Computed values

Cu₂HgSiSeTe₃ (010) (space group Cm), 8.5 Å film
functional: r2SCAN+SOC
remark: doubtful: the cells may differ in a second way, such as a distortion that only some of them made, so their differences needn't come from the stated change
calculated smallest direct gap: 1.266 eV

InGaAl₃P₅ (100) (space group Imm2), 7.8 Å film
functional: sX-LDA
calculated smallest direct gap: 2.048 eV

Na₆AsBi (112̄0) (space group P6̄m2), 10.5 Å film
functional: optPBE-vdW
remark: doubtful: the gap is so narrow that the bands may be crossed or inverted
calculated smallest direct gap: 0.137 eV

BaZnO2 (space group Pnma), (100) surface, 14.9 Å film
functional: hybrid DFT (HSE06)
calculated smallest direct gap: 2.457 eV

tetragonal thallium monosulfide (100) (space group I4/mcm), 3.8 Å film
functional: hybrid DFT (HSE06)
calculated smallest direct gap: 2.137 eV
measured: bulk TlS (α-NaFeO2 type, R-3m): optical gap 1.0 eV (normal conditions, approximate, optical absorption)

ordered Hf₀.₈Zr₀.₂Se₂ (space group C2/m)
functional: vdW-DF3-opt1
calculated smallest direct gap: 0.840 eV

Sr₂TiPtO₆ (space group I4/m)
functional: HISS
calculated smallest direct gap: 3.524 eV

RbNbAsO₅Cl (100) (space group P4/nmm), 13.4 Å film
functional: DFT (r2SCAN)
calculated smallest direct gap: 3.584 eV